BaMnF4 (barium manganese fluoride) (Cmc21) / HSEsol (remark: not the ground state) / maximum site-projected spin moment: 4.419 Bohr magnetons [experiment: ordered moment = 4.8 μB (for Mn, neutron diffraction)]